Computed values

Nb2Na2O3Se3 (R3) (using the Na2Nb2O3S3 cell parameters) was studied in GGA-PBE, where its average nearest-neighbor distance equals 2.204 Å and its first-shell ⟨d⟩ at the Se site equals 2.407 Å.
Within GGA-PBEsol, VMoB4 (Pmmm) (on the lattice of NbMoB4) is found to have an average nearest-neighbor distance of 1.968 Å and an average V-site bond length (12 nearest neighbors) of 2.403 Å.
L12 Fe3Ni (Pm-3m) (+1% uniaxial strain along [001], other dimensions held) was studied in GGA-PBEsol, where its average nearest-neighbor distance equals 2.460 Å, its d_min(Ni–first shell) equals 2.460 Å and its maximum first-shell Ni–neighbour separation r_max equals 2.473 Å.
VTiTaC3 (I4mm) (+1.6% biaxial strain in the (001) plane, other dimensions held) was studied in GGA-PBEsol, where its average nearest-neighbor distance equals 2.094 Å, its d_min(Ti–first shell) equals 2.072 Å and its maximum first-shell Ti–neighbour separation r_max equals 2.212 Å.
Al3Cu2Ag (Fmm2) (+1.6% biaxial strain parallel to (001), zero out-of-plane strain) was studied in r²SCAN, where its average nearest-neighbor distance equals 2.531 Å, its d_min(Cu–first shell) equals 2.401 Å and its maximum first-shell Cu–neighbour separation r_max equals 2.760 Å.
A sheet of VS2 (ΔL/L_0 = +3% along the in-plane direction orthogonal to a shortest lattice vector, other dimensions clamped) was studied in DFT-LDA, where its average nearest-neighbor distance equals 2.313 Å, its height difference Δz between the highest and lowest atoms equals 2.898 Å, its d_min(S–first shell) equals 2.313 Å and its maximum first-shell S–neighbour separation r_max equals 2.331 Å.
Within GGA-PBEsol, a sheet of SnZrSe3Te is found to have an average nearest-neighbor distance of 2.691 Å, a height difference Δz between the highest and lowest atoms of 3.474 Å, a unit cell dimension a of 3.737 Å, a unit-cell edge length b of 6.827 Å and an average Sn-site bond length (6 nearest neighbors) of 2.784 Å.
Within GGA-PBE, Ti4N4SO (Cm) (shear strain of +4.5% between the [100] and [010] directions) is found to have an average nearest-neighbor distance of 1.921 Å, a d_min(N–first shell) of 1.904 Å and a maximum first-shell N–neighbour separation r_max of 1.944 Å.